K2VO2(PO4) (P21212, no. 18) by r²SCAN -> formation energy from the elements -2.50 eV/atom
Ta3N5 (Cmcm) by r²SCAN+rVV10 -> magnetic moment 0.00 μB/atom